Computed values

Fr3PaF8 [I4/mmm] was studied in r2SCAN meta-GGA, where its average QTAIM atomic volume of Fr equals 40.5 Å³, its average QTAIM atomic volume of Pa equals 14.9 Å³ and its average QTAIM atomic volume of F equals 16.0 Å³.
Within r2SCAN meta-GGA, CuGa3Sr2 [Fmmm] is found to have an average QTAIM atomic volume of Sr of 20.3 Å³, an average QTAIM atomic volume of Cu of 23.6 Å³ and an average QTAIM atomic volume of Ga of 28.0 Å³.
Co7Ga3 [C2/m] was studied in r2SCAN meta-GGA, where its average QTAIM atomic volume of Co equals 11.5 Å³ and its average QTAIM atomic volume of Ga equals 11.7 Å³.
La2O6RuZn [P21/m] was studied in r2SCAN meta-GGA, where its average QTAIM atomic volume of La equals 17.6 Å³, its average QTAIM atomic volume of Zn equals 8.3 Å³, its average QTAIM atomic volume of Ru equals 10.8 Å³ and its average QTAIM atomic volume of O equals 11.9 Å³.
FeNiPdPt [I-4m2] was studied in r2SCAN meta-GGA, where its average QTAIM atomic volume of Fe equals 10.0 Å³, its average QTAIM atomic volume of Ni equals 10.8 Å³, its average QTAIM atomic volume of Pd equals 15.0 Å³ and its average QTAIM atomic volume of Pt equals 17.8 Å³.
Within r2SCAN+U, EuMoO8P2 [P-1] is found to have an average QTAIM atomic volume of Eu of 16.9 Å³, an average QTAIM atomic volume of Mo of 11.7 Å³, an average QTAIM atomic volume of P of 2.8 Å³ and an average QTAIM atomic volume of O of 14.9 Å³.
HfMg5Rh6 [Cmmm] was studied in r2SCAN meta-GGA, where its average QTAIM atomic volume of Mg equals 5.2 Å³, its average QTAIM atomic volume of Hf equals 12.6 Å³ and its average QTAIM atomic volume of Rh equals 23.8 Å³.
NaCa2GaCl6 [R3] was studied in r2SCAN+rVV10, where its average QTAIM atomic volume of Na equals 9.6 Å³, its average QTAIM atomic volume of Ca equals 13.1 Å³, its average QTAIM atomic volume of Ga equals 24.7 Å³ and its average QTAIM atomic volume of Cl equals 34.5 Å³.
Within r2SCAN meta-GGA, Ir3PtSn4Sr2 [P-4m2] is found to have an average QTAIM atomic volume of Sr of 18.6 Å³, an average QTAIM atomic volume of Ir of 27.2 Å³, an average QTAIM atomic volume of Pt of 24.9 Å³ and an average QTAIM atomic volume of Sn of 20.3 Å³.
Within r2SCAN meta-GGA, C3Ho2Mo2 [C2/m] is found to have an average QTAIM atomic volume of Ho of 15.3 Å³, an average QTAIM atomic volume of Mo of 16.1 Å³ and an average QTAIM atomic volume of C of 13.2 Å³.
Within r2SCAN meta-GGA, PtCuAgAu [P4mm] is found to have an average QTAIM atomic volume of Pt of 17.7 Å³, an average QTAIM atomic volume of Cu of 10.4 Å³, an average QTAIM atomic volume of Ag of 15.2 Å³ and an average QTAIM atomic volume of Au of 18.1 Å³.
InLiSTe [Cc] was studied in r2SCAN+rVV10, where its average QTAIM atomic volume of Li equals 3.9 Å³, its average QTAIM atomic volume of In equals 21.6 Å³, its average QTAIM atomic volume of Te equals 47.4 Å³ and its average QTAIM atomic volume of S equals 35.8 Å³.
AsCu5 [P-62m] was studied in r2SCAN meta-GGA, where its average QTAIM atomic volume of Cu equals 11.5 Å³ and its average QTAIM atomic volume of As equals 16.1 Å³.
Within r2SCAN+rVV10, Br2CePPu [P3m1] is found to have an average QTAIM atomic volume of Ce of 21.4 Å³, an average QTAIM atomic volume of Pu of 22.1 Å³, an average QTAIM atomic volume of P of 28.7 Å³ and an average QTAIM atomic volume of Br of 36.7 Å³.
Sc2FePdC [P4/mmm] was studied in r2SCAN meta-GGA, where its average QTAIM atomic volume of Sc equals 10.6 Å³, its average QTAIM atomic volume of Fe equals 14.7 Å³, its average QTAIM atomic volume of Pd equals 26.9 Å³ and its average QTAIM atomic volume of C equals 13.1 Å³.
CeNaS3Tl [P21/m] was studied in r2SCAN+rVV10, where its average QTAIM atomic volume of Na equals 9.8 Å³, its average QTAIM atomic volume of Tl equals 28.9 Å³, its average QTAIM atomic volume of Ce equals 18.7 Å³ and its average QTAIM atomic volume of S equals 31.3 Å³.
Within r2SCAN meta-GGA, PrPtF7 [P21/c] is found to have an average QTAIM atomic volume of Pr of 16.5 Å³, an average QTAIM atomic volume of Pt of 12.2 Å³ and an average QTAIM atomic volume of F of 14.9 Å³.
Rh2TiZr3 [P4mm] was studied in r2SCAN meta-GGA, where its average QTAIM atomic volume of Zr equals 16.8 Å³, its average QTAIM atomic volume of Ti equals 12.7 Å³ and its average QTAIM atomic volume of Rh equals 22.6 Å³.
Bi3Pd12Te [P4/mmm] was studied in r2SCAN meta-GGA, where its average QTAIM atomic volume of Pd equals 16.5 Å³, its average QTAIM atomic volume of Bi equals 18.7 Å³ and its average QTAIM atomic volume of Te equals 20.5 Å³.
Mg2Co3O8 [P63mc] was studied in r2SCAN+U, where its average QTAIM atomic volume of Mg equals 4.8 Å³, its average QTAIM atomic volume of Co equals 6.7 Å³ and its average QTAIM atomic volume of O equals 12.2 Å³.
Within r2SCAN meta-GGA, MnTa2V3 [R-3m] is found to have an average QTAIM atomic volume of Ta of 17.0 Å³, an average QTAIM atomic volume of V of 12.2 Å³ and an average QTAIM atomic volume of Mn of 15.8 Å³.
Within r2SCAN+rVV10, Ti(IO3)2F2 [P21] is found to have an average QTAIM atomic volume of Ti of 6.7 Å³, an average QTAIM atomic volume of I of 15.2 Å³, an average QTAIM atomic volume of O of 14.8 Å³ and an average QTAIM atomic volume of F of 13.3 Å³.
BBa3O3Sb [P63/mmc] was studied in r2SCAN+rVV10, where its average QTAIM atomic volume of Ba equals 27.3 Å³, its average QTAIM atomic volume of Sb equals 61.6 Å³, its average QTAIM atomic volume of B equals 1.9 Å³ and its average QTAIM atomic volume of O equals 16.6 Å³.
Within r2SCAN+rVV10, C7H11N3O [P21/m] is found to have an average QTAIM atomic volume of C of 9.2 Å³, an average QTAIM atomic volume of H of 5.7 Å³, an average QTAIM atomic volume of O of 18.8 Å³ and an average QTAIM atomic volume of N of 14.0 Å³.
Within r2SCAN meta-GGA, Ca2CuInRh [Imm2] is found to have an average QTAIM atomic volume of Ca of 14.7 Å³, an average QTAIM atomic volume of Rh of 29.6 Å³, an average QTAIM atomic volume of Cu of 22.6 Å³ and an average QTAIM atomic volume of In of 28.6 Å³.
Within r2SCAN+rVV10, C20H42S2 [P-1] is found to have an average QTAIM atomic volume of C of 8.1 Å³, an average QTAIM atomic volume of H of 6.4 Å³ and an average QTAIM atomic volume of S of 26.6 Å³.
AsLa2Pd6 [C2/m] was studied in r2SCAN meta-GGA, where its average QTAIM atomic volume of La equals 20.5 Å³, its average QTAIM atomic volume of Pd equals 18.8 Å³ and its average QTAIM atomic volume of As equals 17.8 Å³.
Within r2SCAN meta-GGA, Ba5GaIn2 [Pbam] is found to have an average QTAIM atomic volume of Ba of 34.9 Å³, an average QTAIM atomic volume of In of 55.5 Å³ and an average QTAIM atomic volume of Ga of 49.0 Å³.
Al4Y3 [Immm] was studied in r2SCAN meta-GGA, where its average QTAIM atomic volume of Y equals 18.5 Å³ and its average QTAIM atomic volume of Al equals 26.4 Å³.
Within r2SCAN+rVV10, BiFK4 [Cmcm] is found to have an average QTAIM atomic volume of K of 24.8 Å³, an average QTAIM atomic volume of Bi of 81.5 Å³ and an average QTAIM atomic volume of F of 18.2 Å³.
Within r2SCAN meta-GGA, B7Fe2 [Pbam] is found to have an average QTAIM atomic volume of Fe of 8.4 Å³ and an average QTAIM atomic volume of B of 6.8 Å³.
HfRhScZr [P4mm] was studied in r2SCAN meta-GGA, where its average QTAIM atomic volume of Sc equals 12.6 Å³, its average QTAIM atomic volume of Hf equals 17.8 Å³, its average QTAIM atomic volume of Zr equals 24.6 Å³ and its average QTAIM atomic volume of Rh equals 25.0 Å³.